CuAlTe2 (P-4m2) by HSE06+D3 -> calculated bandgap energy 1.78 eV; vs observed: CuAlTe2 (I-42d): band gap = 2.06 eV (approximate)